DFT (r2SCAN) predicts that ScWFe4 (space group F-43m) has a plasma frequency of 3.25 eV, a rms Fermi velocity of 2.68 ×10⁵ m/s, a resistivity times mean free path of 13.3 ×10⁻¹⁶ Ω m² and a spin polarisation of current of -31 %.
DFT (r2SCAN) gives Li2MnTiSe4 (space group P2/m) a plasma frequency of 1.33 eV, a rms Fermi velocity of 2.97 ×10⁵ m/s, a resistivity times mean free path of 84.9 ×10⁻¹⁶ Ω m², a lowest plasma frequency of 0.89 eV, a highest plasma frequency of 1.58 eV and a resistivity times mean free path along best axis of 60.9 ×10⁻¹⁶ Ω m².
DFT (r2SCAN) predicts that Y3Pt8Zn (space group R3m) has a plasma frequency of 3.38 eV, a rms Fermi velocity of 4.05 ×10⁵ m/s, a resistivity times mean free path of 18.8 ×10⁻¹⁶ Ω m², a lowest plasma frequency of 3.29 eV, a highest plasma frequency of 3.55 eV and a resistivity times mean free path along best axis of 17.7 ×10⁻¹⁶ Ω m².
DFT (r2SCAN) gives LaNiScS3 (space group P21/m) a plasma frequency of 1.16 eV, a rms Fermi velocity of 2.58 ×10⁵ m/s, a resistivity times mean free path of 106 ×10⁻¹⁶ Ω m², a lowest plasma frequency of 0.41 eV, a highest plasma frequency of 1.45 eV and a resistivity times mean free path along best axis of 68.1 ×10⁻¹⁶ Ω m².
DFT (r2SCAN) predicts that Y4Pd3Si (space group Pmm2) has a plasma frequency of 3.20 eV, a rms Fermi velocity of 3.67 ×10⁵ m/s, a resistivity times mean free path of 19.9 ×10⁻¹⁶ Ω m², a lowest plasma frequency of 1.87 eV, a highest plasma frequency of 3.80 eV and a resistivity times mean free path along best axis of 14.5 ×10⁻¹⁶ Ω m².
r²SCAN+rVV10 gives Sr2CeI6 (space group C2/m) a plasma frequency of 0.47 eV, a rms Fermi velocity of 0.86 ×10⁵ m/s, a resistivity times mean free path of 251 ×10⁻¹⁶ Ω m², a lowest plasma frequency of 0.23 eV, a highest plasma frequency of 0.66 eV and a resistivity times mean free path along best axis of 129 ×10⁻¹⁶ Ω m².
DFT (r2SCAN) predicts that SrFeIrAs2 (space group I-4m2) has a plasma frequency of 1.91 eV, a rms Fermi velocity of 2.14 ×10⁵ m/s, a resistivity times mean free path of 32.9 ×10⁻¹⁶ Ω m², a lowest plasma frequency of 1.82 eV, a highest plasma frequency of 2.07 eV and a resistivity times mean free path along best axis of 30.0 ×10⁻¹⁶ Ω m².
DFT (r2SCAN) gives Au3Ge2 (space group Cmcm) a plasma frequency of 5.44 eV, a rms Fermi velocity of 7.48 ×10⁵ m/s, a resistivity times mean free path of 13.5 ×10⁻¹⁶ Ω m², a lowest plasma frequency of 4.45 eV, a highest plasma frequency of 5.92 eV and a resistivity times mean free path along best axis of 10.9 ×10⁻¹⁶ Ω m².